Task: estimate the DFT (r2SCAN) result for the (100) surface of tetragonal Fe3B [I-4] (ending in Fe over B).
Answer: direction-averaged surface stress (tensile positive) 2.1 N/m

Task: estimate the DFT (r2SCAN) result for the (100) surface of monoclinic silver carbonate (2 O termination above 2 Ag).
Answer: direction-averaged surface stress (tensile positive) -0.2 N/m

Q: What does DFT (r2SCAN) give for the (010) surface of La2Fe2S5 [Cmc21] (ending in FeS2 over S)?
A: The direction-averaged surface stress (tensile positive) is 2.1 N/m.

Task: estimate the DFT (r2SCAN) result for the (100) surface of Tl3Ho [#221] (half a plane of Tl termination above HoTl).
Answer: direction-averaged surface stress (tensile positive) 0.9 N/m

Q: What does DFT (r2SCAN) give for the (101) surface of Mo2EuTlO8 [#126] (half a plane of Tl termination above O)?
A: The direction-averaged surface stress (tensile positive) is 0.9 N/m.

Q: What does DFT (r2SCAN) give for the (001) surface of Ag3SrBa [#63] (Ag3SrBa termination above Ag3SrBa)?
A: The direction-averaged surface stress (tensile positive) is 0.4 N/m.

Task: estimate the DFT (r2SCAN) result for the (010) surface of Rh7Zr3Si4 [#12] (Rh7Zr3Si4 termination above Rh7Zr3Si4).
Answer: direction-averaged surface stress (tensile positive) 1.8 N/m

Task: estimate the DFT (r2SCAN) result for the (100) surface of In3SeS3 [I-43m] (ending in S over In3SeS2).
Answer: direction-averaged surface stress (tensile positive) 0.2 N/m